DFT results

crystal & symmetry & theory & bulk modulus [GPa] \\
\hline
TiNbWAl9 & Fmm2 & PET-OMAD-S (machine-learned potential) & 124 \\